Hf3Zr2In3 (space group Immm); GGA-PBEsol; density of electronic states g(E) within roughly 0.2 eV on either side of the Fermi level: 0.792 states/eV per atom; modulus of rigidity (Hill average): 47.12 GPa; polycrystalline Young's modulus (Hill): 123.6 GPa; ν_VRH: 0.311; longitudinal sound speed in the polycrystalline material: 4.071 km s⁻¹; transverse sound velocity v_t of the polycrystalline aggregate: 2.131 km s⁻¹
NiAu5In2 (space group Pmm2, no. 25); r2SCAN meta-GGA; density of electronic states g(E) within roughly 0.2 eV on either side of the Fermi level: 0.377 states/eV per atom
cubic perovskite SrNbO3 (space group Pm-3m, no. 221), at 15 GPa; MS0; density of electronic states g(E) within roughly 0.2 eV on either side of the Fermi level: 0.216 states/eV per atom
Ba2InO4 (space group I4/mmm, no. 139); r2SCAN+D4; density of electronic states g(E) within roughly 0.2 eV on either side of the Fermi level: 0.996 states/eV per atom
SrPbBi2 (space group P4/mmm, no. 123); HSE06 hybrid DFT; density of electronic states g(E) within roughly 0.2 eV on either side of the Fermi level: 0.518 states/eV per atom; average v_F: 7.500 10⁵ m/s
Ti4GeC2P (space group P-6m2, no. 187), uniaxial strain ε = -0.5% along [11-20]; r2SCAN meta-GGA; density of electronic states g(E) within roughly 0.2 eV on either side of the Fermi level: 0.378 states/eV per atom; strain energy: 0.287 meV/atom; tension-positive uniaxial stress: -1.396 GPa
Y2Al3Si2 (space group C2/m, no. 12); r2SCAN+rVV10; density of electronic states g(E) within roughly 0.2 eV on either side of the Fermi level: 0.279 states/eV per atom
Cu2AuGaSe4 (space group I-42m, no. 121), (100)-plane biaxial strain: -1%; DFT-LDA (remark: doubtful: the average over energy may be far from the value at the Fermi level itself, and can even change the other way); density of electronic states g(E) within roughly 0.2 eV on either side of the Fermi level: 0.608 states/eV per atom